[DFT (PBEsol)] tetragonal KLaZrO4 [P4/nmm]: lowest zone-center optical phonon frequency (negative if imaginary) = 37.48 cm-1